Computed values

According to r²SCAN+rVV10, anatase TiO$_2$(001) with 5.5 O nm⁻² substituted by S, starting from the clean surface (1.28 nm² cell) (remark: the starting surface has a lower form) has a ΔV$_{vac}$ relative to the unmodified surface, referenced to the bulk-like potential in the slab interior of 1.36 eV.
At the HSE06//r²SCAN+rVV10 level, 4H-SiC(000$\bar{1}$) with each top C singly capped by H, 6.1 H per nm² of which are replaced by I (0.98 nm² cell) (remark: on the hexagonally stacked one of this polytype's two terraces; r2SCAN+rVV10 missed its lab check on level shifts) shows a ΔV$_{vac}$ relative to the unmodified surface, referenced to the bulk-like potential in the slab interior of 1.29 eV.